Simulation summary

compound & symmetry & method & result \\
\hline
Mg2Pd5As & Pbam & DFT (r2SCAN) & Pd 4d PDOS per atom integrated over occupied states 9.4; EF-referenced center of mass of the occupied Pd 4d partial DOS -3.29 eV; As 4s PDOS per atom integrated over occupied states 1.7; EF-referenced center of mass of the occupied As 4s partial DOS -12.12 eV; As 4p PDOS per atom integrated over occupied states 3.7; EF-referenced center of mass of the occupied As 4p partial DOS -4.88 eV \\
Sc8Se3S4 & C2/m & DFT (r2SCAN) & Sc 3d PDOS per atom integrated over occupied states 2.0; EF-referenced center of mass of the occupied Sc 3d partial DOS -3.09 eV; Se 4p PDOS per atom integrated over occupied states 4.7; EF-referenced center of mass of the occupied Se 4p partial DOS -5.26 eV; S 3p PDOS per atom integrated over occupied states 4.7; EF-referenced center of mass of the occupied S 3p partial DOS -5.69 eV \\
Sc7NiBr12 & R-3 & r²SCAN+rVV10 & Ni 3d PDOS per atom integrated over occupied states 8.6; VBM-referenced center of mass of the occupied Ni 3d partial DOS -2.98 eV; Sc 3d PDOS per atom integrated over occupied states 1.7; VBM-referenced center of mass of the occupied Sc 3d partial DOS -2.82 eV; Br 4p PDOS per atom integrated over occupied states 5.4; VBM-referenced center of mass of the occupied Br 4p partial DOS -5.16 eV \\
AcFePuO6 & P312 & r²SCAN+U & Fe 3d PDOS per atom integrated over occupied states 5.6; VBM-referenced center of mass of the occupied Fe 3d partial DOS -6.08 eV; Ac 6d PDOS per atom integrated over occupied states 0.9; VBM-referenced center of mass of the occupied Ac 6d partial DOS -3.23 eV; Ac 5f PDOS per atom integrated over occupied states 0.4; VBM-referenced center of mass of the occupied Ac 5f partial DOS -2.57 eV \\